Computed values

At the HSE06 level, H4 Na2 Pd1 in I4/mmm, No. 139 shows a ΔE_f of -0.33 eV per atom. At the PBEsol level, BaRuCoO5 in C2/c (remark: doubtful) shows a ΔE_f of -1.53 eV per atom. At the rMS-RPBEl level, As1 K1 Rb2 in P6_3/mmc, No. 194 (remark: doubtful: it includes the strain energy of another functional's geometry) shows a ΔE_f of -0.24 eV per atom. According to PBEsol, Hf1 In1 Ni1 Pt1 in F-43m, No. 216 has a ΔE_f of -0.63 eV per atom. At the PBEsol level, As8 Mo2 Nb1 Ta1 in Pm, No. 6 shows a ΔE_f of -0.42 eV per atom. At the PBEsol level, Ag4 Cu4 Pt1 in I4/mmm, No. 139 shows a ΔE_f of 0.04 eV per atom. At the PBEsol level, C8 Cr2 Mo4 Ti1 W1 in Fmm2, No. 42 shows a ΔE_f of -0.14 eV per atom. According to LDA, Ag1 In8 in I4/mmm, No. 139 (remark: doubtful: it includes the strain energy of another functional's geometry) has a ΔE_f of 0.03 eV per atom. According to MS1, Hg1 Mg4 Se1 Te4 in Imm2, No. 44 has a ΔE_f of -0.85 eV per atom. According to PBEsol, Fe5 Pd1 Pt1 in Cm, No. 8 has a ΔE_f of 0.00 eV per atom. According to HSE06, Al4 N1 P3 in Cm, No. 8 (remark: doubtful: it includes the strain energy of another functional's geometry) has a ΔE_f of -0.75 eV per atom. According to rMS-RPBEl, Ca1 Pd12 Sn3 in P4/mmm, No. 123 (remark: doubtful: it includes the strain energy of another functional's geometry) has a ΔE_f of -0.51 eV per atom. According to HSE06, Zn4SnPbGe2As8 in C2 has a ΔE_f of -0.22 eV per atom. According to r²SCAN, Al3 Ga1 P2 Sb2 in Pm, No. 6 has a ΔE_f of -0.37 eV per atom. At the PET-MAD-S 1.6+D3(BJ) (machine-learned potential) level, Ba5 N6 Sr1 Ta2 in Amm2, No. 38 shows a ΔE_f of -1.05 eV per atom. According to PET-MAD-S 1.6 (machine-learned potential), Cu1 Si3 Y1 in P2/m, No. 10 has a ΔE_f of -0.45 eV per atom.